When hafnium germanate (space group P21212) is calculated with PBEsol, the low-frequency dielectric constant is 20.